Simulation summary

reaction C₂F₅Br⁺(g) → CF₃CFBr(g) + F⁺(g), parent molecule: bromopentafluoroethane by ωB97M-V//ωB97X-D3(BJ) (remark: not checked against measurements) -> energy of dissociation at 0 K 11.16 eV
product complex of the gas-phase ligand exchange Cu(hfac)(vtms) + AlH3 → CuH(vtms) + AlH2(hfac), singlet; hfac: hexafluoroacetylacetonate, vtms: vinyltrimethylsilane, SiC5H12 by ωB97X-D3(BJ) -> Cu-O internuclear distance for the bond broken in going from reactants to products 3.40 Å, Mayer bond order of the reaction's scissile Cu–O bond 0.00, Al-H internuclear distance for the bond broken in going from reactants to products 1.82 Å, Mayer bond order of the reaction's scissile Al–H bond 0.46, Cu–H distance (bond formed in the reaction) 1.62 Å, MBO of the Cu–H bond that forms in the reaction 0.42
pristine Rh(111), C atom (in C2H5Zn; bonded to 2 H, C and Zn) of reacted ZnEt2 (split into C2H5Zn (on Rh) and C2H5 (on Rh)), coverage 1.01 per nm² by RPBE ΔSCF on r2SCAN+rVV10 geometries (remark: its lab check passed, but had no case like this; other products may be lower; a charge-transfer final state, so the main line may lie higher) -> BE(C 1s) relative to the Fermi edge with single-line experimental calibration 283.11 eV
AlMe3 adsorbed on Ru(0001), with a full layer of H in fcc hollows, coverage 0.99 per nm², intact by r2SCAN+rVV10 (remark: not checked against measurements) -> adsorption energy with respect to half a free trimethylaluminum dimer -0.05 eV
Ruddlesden-Popper phase Ca₂ZrO₄, (001) film at +2% biaxial strain, space group Pbca, the ideal Ruddlesden-Popper cell's axes a ≤ b by r2SCAN+rVV10 (remark: this method missed its lab check; r2SCAN+rVV10 missed a lab check of how strain shifts anatase's soft mode) -> soft-mode wavenumber along a 154 cm^-1, frequency of the b-polarised soft phonon 154 cm^-1, c-axis soft-mode frequency 191 cm^-1, soft-mode dielectric strength normalised to the sum over all polar phonons (E ∥ a) 0.14, soft-mode share of the b-axis lattice permittivity 0.14, fraction of the c-axis ionic permittivity due to the soft mode 0.22
amorphous phase of Nb₂O₅, one He atom, at one cell's bottleneck, in a ring of 7 Nb and 7 O atoms, centred 1.98 Å from the nearest atom of the undisturbed glass, closest contact He to O 2.12 Å by rev-vdW-DF2 on r2SCAN+rVV10 geometries (remark: not checked against measurements; a learned potential made the glass) -> energy barrier for permeation from the gas phase to the highest saddle point on the most favourable path through the glass 0.79 eV, migration barrier from the lowest-energy site to the highest saddle point on the most favorable path through the glass 0.82 eV
mono-F-terminated Si(111), one F per top-layer Si, etch step (*Si)3Si• + Br2(g) → (*Si)3SiBr + Br(g) (the dangling bond taking Br from Br2), 1.15 nm² cell by rev-vdW-DF2//r2SCAN+rVV10 (remark: not checked against measurements) -> energy to desorb the gaseous product 0.30 eV
amorphous indium zinc oxide with an atomic In:Zn ratio of 1:1, Zn atom (bonded to 4 O; 3.94 Å from the defect) at an O vacancy (charge 0; the missing O was bonded to 2 In and 1 Zn; nearest metals In at 1.7 Å, Zn at 2.0 Å, In at 2.2 Å, In at 3.1 Å and Zn at 3.8 Å) by r2SCAN (remark: such values missed their lab check; a learned potential made the glass) -> ⁶⁷Zn NQCC (C_Q) 27.9 MHz, quadrupolar asymmetry 0.43
ZrO2 (space group Pca21), interstitial N by HSE06 (remark: a lower state may be missing; the host's gap may be too narrow; this method missed its lab check) -> trap level E_t − E_v (3+/+) 1.62 eV, trap depth E_c − E_t (3+/+) 3.91 eV, trap level E_t − E_v (+/0) 2.27 eV, donor ionization energy (+/0) 3.25 eV, acceptor ionization energy (0/−) 2.83 eV, trap depth E_c − E_t (0/−) 2.69 eV
wurtzite gallium(III) nitride (space group P6₃mc, no. 186), Mn in an interstitial position, in the lowest form on its migration path by r2SCAN (remark: a rival form or path lies close; not checked against measurements) -> relaxation volume of the defect with charge +2, electron chemical potential at the VBM 14.8 Å³, relaxation volume (charge state +2, electron reservoir at the CBM) 26.2 Å³
alpha-aluminium oxide (space group R3̄c, no. 167), substitutional As impurity at the Al site, charge +1, spin 1/2, about C3 symmetry, nucleus: O with 3 Al at 1.89 to 2.02 Å and 1 As at 2.00 Å, 2.0 Å from the atom with the most spin, mean of 3 alike by r2SCAN on HSE06 geometries (remark: this charge is never the stable one; the sign means little, as η is near 1) -> quadrupolar coupling constant χ of oxygen-17 3.10 MHz
bare Pt(111) surface, bis(dimethylamino)dimethylsilane adsorbed, 1.07 nm² cell by rev-vdW-DF2//r2SCAN+rVV10 (remark: this method missed its lab check on desorption; its electronic state is in doubt) -> adsorption energy of the intact molecule, negative when bound -1.58 eV
amorphous silicon nitride with excess silicon and 13 at.% incorporated H (SiN:H, simulated as Si₅₂N₅₆H₁₆), reaction Si-Si + HF → Si-F + H-Si of one molecule with one Si-Si bond, at one 2.34 Å bond picked as typical, with the attacked Si bonded to 3 N and 1 Si, and the leaving Si to 3 N and 1 Si at angles of 94°, 101° and 129° to the bond by r2SCAN+rVV10 (remark: the glass is a bond-switching model) -> theoretical supercell bandgap at the Γ point prior to insertion of the molecule 2.51 eV, theoretical zone-centre energy gap of the cell before the neighbouring molecule reacts 2.56 eV, theoretical Γ-point band gap of the product supercell 2.60 eV
ZnO in the P63mc structure containing 5.9×10²⁰ hafnium impurities per cubic centimeter on 1.39% of the zinc lattice positions, periodic array of neutral dopants, at the undoped r2SCAN lattice, no spin-orbit coupling by LAK on r2SCAN geometries (remark: not checked against measurements) -> n/N_D 2
bare (001) face of TiSi₂ in the C54 structure (Strukturbericht notation), bis(cyclopentadienyl)dimethylhafnium adsorbed, 1.57 nm² cell by transition-state theory on optB88-vdW//r2SCAN+rVV10 (remark: not checked against measurements; a lower, reacted state exists; the slab has a lower form) -> Arrhenius activation energy of molecular desorption at 250 °C 1.35 eV, common logarithm of k_des in s⁻¹ for the molecularly adsorbed species leaving intact at 150 °C 1.7, common logarithm of k_des in s⁻¹ for the molecularly adsorbed species leaving intact at 250 °C 4.8, common logarithm of k_des in s⁻¹ for the molecularly adsorbed species leaving intact at 350 °C 6.9, common logarithm of k_des in s⁻¹ for the molecularly adsorbed species leaving intact at 450 °C 8.4
scandium-doped GaN, hexagonal BN-like polymorph with planarity enforced, 66.7% cation-site doping, stress-free, one quasi-random Sc32Ga16N48 cell by PBEsol -> a-axis length 3.579 Å, c-axis lattice constant 4.475 Å
amorphous 1:2:1 indium-gallium-zinc oxide, O atom (bonded to 2 In, 1 Ga and 1 Zn at 1.99 to 2.20 Å), defect-free, quenched sample 1 by r2SCAN with semicore states (remark: such values missed their lab check; a learned potential made the glass) -> ¹⁷O quadrupolar coupling constant C_Q -2.52 MHz
low-density a-InGaZnO₄ (ρ = 5.53 g/cm³), O atom (bonded to 1 In and 3 Zn; to 2 In and 2 Zn without the defect; 3.54 Å from the defect) at an O vacancy (charge +2; the missing O was bonded to 1 In and 3 Zn; nearest metals Zn at 2.1 Å, In at 2.2 Å, Zn at 2.7 Å, Zn at 2.8 Å and Ga at 3.3 Å) by HSE06 on r2SCAN geometries (remark: such values missed their lab check; a learned potential made the glass; the sign means little, as η is near 1) -> ¹⁷O quadrupolar coupling constant C_Q 1.42 MHz
gaseous AsCl2Br, name: bromodichloroarsine by r2SCAN-D4//ωB97X-D3(BJ) (remark: this method's mean absolute error is over its lab check's limit) -> ionisation energy (vertical) 10.25 eV
homogeneous gas reaction in which Mo(CO)₅ oxidatively adds CH₃OH to afford MoH(CH₃O)(CO)₅ by transition-state theory with Eckart tunneling on PW6B95-D3(BJ)//ωB97X-D3(BJ) (remark: the same calculation in ωB97M-V missed its lab check on rates; may be far slower at low pressure) -> log10 k at 100 °C (high-pressure limit, k in cm³ molecule⁻¹ s⁻¹) -28.7, log10 k at 200 °C (high-pressure limit, k in cm³ molecule⁻¹ s⁻¹) -25.6, log10 k at 300 °C (high-pressure limit, k in cm³ molecule⁻¹ s⁻¹) -23.5, log10 k at 400 °C (high-pressure limit, k in cm³ molecule⁻¹ s⁻¹) -22.0
β-Si₃N₄(0001) slab with 6.0 NH₂ and 6.0 NH surface sites per nm², reaction N-H* + SiH2I2 → N-SiHI2* + H2 (first ligand exchange), 1.50 nm² cell by transition-state theory on rev-vdW-DF2//r2SCAN+rVV10 (remark: r2SCAN+rVV10 missed its lab check on barriers) -> log10(k_f/s⁻¹) at 300 °C starting from the adsorbed pre-reaction complex 2.1, log10(k_f/s⁻¹) at 400 °C starting from the adsorbed pre-reaction complex 3.7
magnesium- and germanium-codoped wurtzite GaN, with 4.17% and 4.17% of cation sites occupied, respectively, stress-free, one quasi-random Ga44Mg2Ge2N48 cell by HSE06 (remark: not checked against measurements) -> ε_11^S (static, ⊥ c) 9.26, static dielectric constant parallel to c at constant strain, ε_∥^S 10.27
an isolated pair of neutral Zn and Hg atoms, lowest electronic state found, relative to the separate atoms by scalar-relativistic r2SCAN (remark: not checked against measurements) -> potential energy of interaction with the atoms 0.8 Å apart 503.8 eV, potential energy of interaction with the atoms 0.9 Å apart 311.7 eV, potential energy of interaction with the atoms 1 Å apart 198.0 eV, potential energy of interaction with the atoms 1.1 Å apart 127.5 eV, potential energy of interaction with the atoms 1.2 Å apart 81.96 eV, potential energy of interaction with the atoms 1.3 Å apart 53.02 eV
gaseous ICl3⁻, doublet, anion of: iodine trichloride by ωB97X-D3(BJ) -> zero-point vibrational energy 0.065 eV